* PbH3BrClF [Pnma]: rVV10 K_0 8 GPa
* UCs2O2Br4 [C2/m]: r2SCAN K_0 13 GPa